Computed values

At the r2SCAN level, ScAgZn4 in F-43m shows a ħω_p (intraband, unscreened) of 4.90 eV, a position of the lowest plasmon resonance of 11.62 eV, a plasmonic figure of merit −ε′/ε″ at 633 nm of 0.86, a percentage of solar radiation absorbed by an opaque slab of 37 %, a luminous transmittance of a 10 nm thick film of 35 % and an average interband dielectric loss factor ε″ over the 800–2500 nm band of 33.
At the r2SCAN level, Pd5PtIn2 in Pbam shows a CIE 1976 lightness of 85, a CIE a* of 0.00, a yellowness (b*) of 6 and a metric chroma C*ab of 6.